Fe5Pt4Ni4 in P-1, Mo substituting for Fe (next to 4 Fe, 3 Ni and 5 Pt), 1 in 10 | GGA-PBEsol (remark: doubtful) | lattice parameter along the a axis 3.653 Å | lattice constant b 6.904 Å | lattice parameter c 6.913 Å | avg. dopant–NN distance (12 neighbors) 2.627 Å | change in average atomic volume 0.579 %
Rh5Zn4Si in P4/mmm, no. 123, (110)-oriented surface, 6.2 Å film | HSE | DOS within ~0.2 eV of EF 0.448 states/eV per atom